First-principles data

We ran PET-OMat-S (machine-learned potential) on CdAlInS2Te2 (space group C2, No. 5) and found that its volume per atom is 30.4 Å³ per atom.